We ran Tersoff (force field) on 24R-SiC (space group R3m) (shear strain of +1.5% between the [1-100] and [0001] directions) and found that its E(ε) − E(0) is 1.357 meV/atom and its shearing stress (τ) is 2.872 GPa.